Computed values

GaInS₂ (R3m) (in the unit cell of InGaSe₂) was studied in rVV10, where its lowest optical phonon at the zone centre (negative if imaginary) equals 13.07 cm⁻¹.
MgAu2Sn (P4/mmm) was studied in DFT (PBEsol) (remark: doubtful), where its mean Fermi velocity equals 11.26 10⁵ m/s, its Drude plasma energy (mean over directions) equals 8.710 eV, its Drude plasma energy (along c) equals 9.693 eV and its resistivity times mean free path, ρλ (along c) equals 7.093 10⁻¹⁶ Ω m².